DFT results

| compound | space group | method | result |
|---|---|---|---|
| CsNpSnSe<sub>3</sub> | P2<sub>1</sub>/m | hybrid DFT (HSE06) | computed band gap 1.20 eV |
| SmNiGe3 | Cmmm | DFT (r2SCAN) | elastic stiffness constant C<sub>11</sub> 196 GPa; elastic stiffness constant C<sub>12</sub> 62.0 GPa; elastic stiffness constant C<sub>13</sub> 47.9 GPa; elastic stiffness constant C<sub>22</sub> 258 GPa; elastic stiffness constant C<sub>23</sub> 52.4 GPa; elastic stiffness constant C<sub>33</sub> 181 GPa |
| InGa3Al | C2/m | DFT (r2SCAN) | optical dielectric constant (real part, 633 nm) -42; imaginary dielectric function ε<sub>2</sub>(633 nm) 34 |
| Mg<sub>2</sub>ZnGa<sub>5</sub> | Pbam | DFT (r2SCAN) | optical reflectivity R at 450 nm 86 %; optical reflectivity R at 550 nm 88 %; optical reflectivity R at 633 nm 90 %; optical reflectivity R at 650 nm 90 % |